N at the Σ3 (111) symmetric tilt boundary about [1-10] in bcc W (interstitial impurity, 5.75 impurity atoms per nm²) was studied in r2SCAN + Landauer transport (remark: this method missed its lab check on pure metals' clean boundaries; the functionals differ widely on the added resistance; may not be converged), where its specific resistance added to the clean boundary's equals 0.33 fΩ m², its specific resistance equals 1.80 fΩ m², its mean electron reflection probability equals 60.4 % and its Landauer conductance per area equals 0.3349 ×10¹⁵ S/m².